Calculated properties

Crystal & Space group & Method & Atomic volume [Å³/atom] \\
\hline
AlCuPtTi & F-43m & r2SCAN & 14.3 \\